Computed values

Crystal	Symmetry	System	Method	Result
LaCo4B (lanthanum cobalt boride)	P6/mmm, hexagonal	Ni on the Co site (6-fold site), 12.5% Ni substitution	DFT-PBEsol	DOS within ~0.4 eV of E_F 1.185 states/eV per atom; spin polarization near E_F -47.83 %; total spin moment per cell 5.295 μB; largest single-site spin moment (m_max) 1.613 μB
Ca3Cu2Zn2Sb4 (calcium copper zinc antimonide)	P-3m1, trigonal	neutral Zn-on-Sb antisite defect (4-fold site), 44 atoms per supercell	DFT (LDA)	DOS within ~0.4 eV of E_F 0.179 states/eV per atom
CoSi4 (cobalt silicide)	I4/mmm, tetragonal	Ge on the Si site, on 1 of 20 sublattice sites	DFT-HSE06	DOS within ~0.4 eV of E_F 0.191 states/eV per atom
ScZn2Ga2 intermetallic	I4/mmm, tetragonal	-	HSE12	DOS within ~0.4 eV of E_F 0.180 states/eV per atom
Fe2Al3Si (iron aluminum silicide)	Fd-3m, cubic	Cu on the Al site, on 1 of 12 sublattice sites	DFT-PBEsol	DOS within ~0.4 eV of E_F 0.592 states/eV per atom
Mg5CuZn4 intermetallic	P4/mmm, tetragonal	neutral Mg-on-Zn antisite defect (14-fold site), 40 atoms per supercell	DFT-r2SCAN	DOS within ~0.4 eV of E_F 0.265 states/eV per atom
Y2Fe3Si (yttrium iron silicide)	P63/mmc, hexagonal	Gd on the Y site, on 1 of 12 sublattice sites	DFT-r2SCAN	DOS within ~0.4 eV of E_F 0.836 states/eV per atom; spin polarization near E_F -62.62 %; total spin moment per cell 42.65 μB; largest single-site spin moment (m_max) 6.686 μB
Y8SnSb3Te4	R-3m	neutral Te-on-Sb antisite, 32-atom cell	HISS	DOS within ~0.4 eV of E_F 0.319 states/eV per atom
Au12Ag3Ga	P4/mmm	neutral Au vacancy (site 5 of 5), 32-atom cell	OFR2	DOS within ~0.4 eV of E_F 0.313 states/eV per atom
Sr3TiFe2O9 (strontium titanium iron oxide)	P-3m1, trigonal	Ru on the Fe site, on 1 of 6 sublattice sites	r2SCAN+rVV10	DOS within ~0.4 eV of E_F 0.066 states/eV per atom; spin polarization near E_F 30.46 %; total spin moment per cell 24 μB; largest single-site spin moment (m_max) 3.748 μB
MnRh2Ga intermetallic	Fm-3m, cubic	Ni on the Mn site, 25% Ni substitution	DFT (LDA)	DOS within ~0.4 eV of E_F 0.750 states/eV per atom; spin polarization near E_F 29.02 %; total spin moment per cell 13.71 μB; largest single-site spin moment (m_max) 3.277 μB
Ba3Cu4P4	P-3m1	neutral B interstitial, 33-atom cell	DFT-r2SCAN	DOS within ~0.4 eV of E_F 0.280 states/eV per atom